{"compound": "a free-standing (011) film of 8 cation layers cut from polar orthorhombic (Pca21) Hf0.5Zr0.5O2", "system": "polar axis c, Hf and Zr in alternate planes, at -1.5% biaxial strain, with 1 × (OH⁻ added on the positive face and H⁺ added on the negative face) per 36 Å² cell", "method": "one-shot HSE06 on r²SCAN+rVV10 orbitals and geometries", "remark": "not checked against measurements; the bare film is only metastable; sensitive to the arrangement of H", "ΔIP vs. bare film (bulk VBM reference, mean of both surfaces) [eV]": 0.48}